Compound & Symmetry & System & Functional & Remark & Result \\
\hline
Ti3Ta2NbRu6 & I4/mmm & neutral Ta vacancy, 24-atom cell & r2SCAN & - & average outward breathing displacement of the defect's nearest neighbours 0.006 Å; maximum host-atom displacement 0.115 Å \\
zinc-blende gallium monoarsenide & - & W replacing Ga, site fraction 1/16 & WC & doubtful: it includes the strain energy of another functional's geometry & energy of substitution 3.54 eV \\
Li$_{2}$TeI$_{6}$ & - & Se replacing Te in a sheet, site fraction 1/7 & HSE06 & - & IP 6.88 eV \\
rhombohedral FeIr$_{2}$Pd (11-20) surface & R3m, rhombohedral & 4.0 Å thick layer & HISS & doubtful: it includes the strain energy of another functional's geometry & surface energy per unit area 2.24 J/m2 \\
A15 Ti$_{3}$Ir & - & Al replacing Ti, site fraction 1/24 & r2SCAN & - & unit-cell edge length a 4.991 Å; ⟨d⟩ from the doped site to its 14 NNs 2.887 Å; ΔV/V (per-atom volumes) -0.338 % \\
W4B3 & C2/m & - & WC & - & density of states within about 0.2 eV of the Fermi energy 0.447 states/eV per atom \\
SnPt4S10 & C2/m & neutral S vacancy (site 1 of 5), 30-atom cell & HSE06+D3(BJ) & - & theoretical largest energy gap near the Fermi level 0.620 eV; theoretical occupied-unoccupied gap 0.620 eV \\
orthorhombic FeAl$_{6}$ & Cmcm, orthorhombic & Zn replacing Al (site 2 of 3), site fraction 1/24 & HSE06 & - & energy of substitution -0.01 eV \\
BeCN2 & I-4m2 & (100) surface, 8.9 Å film & HISS & - & electron affinity (EA) 1.30 eV \\
monoclinic NiSe$_{4}$S$_{2}$F$_{2}$ & Cm, monoclinic & - & BEEF-vdW & doubtful: it includes the strain energy of another functional's geometry & NiS$_{6}$F$_{2}$–NiSe$_{6}$F$_{2}$ mixing energy (P-1 endmembers as reference) 10.74 meV atom⁻¹ \\
Sr2Bi2O2Te3 & C2/m & (010) surface, 6.4 Å film & MACE-MPA-0 (machine-learned potential) & - & surface energy per unit area 0.55 J/m2 \\
post-titanite CaGe$_{2}$O$_{5}$ & - & H replacing O (site 1 of 4), site fraction 1/20 & r2SCAN & - & total spin moment per cell 1 μB; maximum site-projected spin moment 0.279 μB \\
Ni3Ti-type TiPt$_{3}$ & - & Mo replacing Ti (site 1 of 2), site fraction 1/8 & MACE-MPA-0 (machine-learned potential) & - & energy of substitution 2.64 eV \\
monoclinic Sn$_{2}$PtS$_{4}$Se$_{2}$ & Cm, monoclinic & - & r2SCAN+D3(BJ) & - & ΔE$_{f}$ -0.52 eV/atom \\
monoclinic IrBiP (110) surface & P2$_{1}$/c, monoclinic & 8.6 Å thick layer & HSE06 & - & theoretical bandgap 0.00 eV \\
Ba2Pb6Se5S3 & I4/mmm & - & M06-HF & - & theoretical bandgap 6.36 eV \\
hexagonal Ti$_{4}$SnC$_{2}$P (11-20) surface & P-6m2, hexagonal & 7.9 Å thick layer & LDA & - & theoretical bandgap 0.00 eV \\
orthorhombic Cu$_{2}$HgSiSe$_{4}$ & Pmn2$_{1}$, orthorhombic & Tl replacing Hg, site fraction 1/4 & LDA & doubtful: it includes the strain energy of another functional's geometry & energy of substitution 0.44 eV \\
monoclinic Sr$_{3}$NiAg (010) surface & C2/m, monoclinic & 8.2 Å thick layer & HSE06 & doubtful: the cells may differ in a second way, such as a distortion that only some of them made, so their differences needn't come from the stated change & density of states within about 0.2 eV of the Fermi energy 0.575 states/eV per atom \\
monoclinic Ga$_{4}$AlP$_{3}$As$_{2}$ & Cm, monoclinic & - & r2SCAN+D3(BJ)-ATM & - & theoretical largest energy gap near the Fermi level 1.757 eV; theoretical occupied-unoccupied gap 1.757 eV \\
tetragonal LaRh$_{4}$Sn$_{6}$ (001) surface & I-42m, tetragonal & 9.6 Å thick layer & BLYP & - & density of states within about 0.2 eV of the Fermi energy 0.534 states/eV per atom \\
rhombohedral CaPd$_{2}$NiGa$_{4}$ & R-3m, rhombohedral & Pt replacing Pd, site fraction 1/8 & r2SCAN+rVV10 & - & energy of substitution -0.28 eV \\
tetragonal La$_{2}$CoAuC & P4/mmm, tetragonal & - & r2SCAN & - & c$_{33}$ 278.4 GPa; c$_{44}$ 22.49 GPa; Poisson's ratio (Voigt–Reuss–Hill average) 0.323; polycrystalline longitudinal elastic wave velocity v$_{l}$ 4.227 km/s; polycrystalline transverse sound velocity 2.162 km/s; θ$_{D}$^el 261.6 K \\
rhombohedral indium sulphide & R-3c, rhombohedral & Bi replacing In, site fraction 1/16 & r2SCAN & - & unit-cell edge length a 6.633 Å; unit cell dimension c 17.82 Å; ⟨d⟩ from the doped site to its 6 NNs 2.775 Å; ΔV/V (per-atom volumes) 1.497 % \\
wolframite-type GaTaO4 & P2/c & - & PBEsol & - & ΔE$_{f}$ -2.50 eV/atom \\
triclinic Mg$_{2}$CuAs$_{2}$O$_{8}$ & P-1, triclinic & - & PBEsol & - & B$_{0}$ 73 GPa \\
IrPd2Ge4 & P-1 & - & PBEsol & - & density of states within about 0.4 eV of the Fermi energy 0.335 states/eV per atom \\
B5PAs2Sb2 & Imm2 & - & PBEsol & - & VRH shear modulus G 110.9 GPa; Hill-averaged Young's modulus 258.3 GPa; Poisson's ratio (Voigt–Reuss–Hill average) 0.165; theoretical Vickers hardness (H$_{v}$, empirical model) 16.74 GPa; polycrystalline longitudinal elastic wave velocity v$_{l}$ 7.157 km/s \\
tetragonal Ti$_{5}$Se$_{4}$ & I4/m, tetragonal & Na replacing Ti (7-fold site), Na doping level: 6.67% & v2-sregTM & - & density of states within about 0.4 eV of the Fermi energy 0.798 states/eV per atom \\
MgZn6S7 & R3m & As substituting for S (site 7 of 7), 1 in 21 & HSE06 & doubtful: it includes the strain energy of another functional's geometry & energy of substitution 3.44 eV \\
trigonal Y$_{2}$CuAl$_{3}$ & P3m1, trigonal & - & r2SCAN & - & volume 20.6 Å³ per atom \\
monoclinic Ta$_{2}$Re$_{3}$W$_{2}$ & Cm, monoclinic & - & HSE06 & - & ΔE$_{f}$ -0.20 eV/atom \\